Compound  Functional  Remark  Density [g/cm³]  Young's modulus [GPa]  Mean coordination of the cations  Mean bond length [Å]  Formation energy [eV/atom]
a-SiAlCaOx (Si:Al:Ca = 73:22:5)  r2SCAN+rVV10  a learned potential made the glass  2.418  73.9  4.15  1.719  -3.02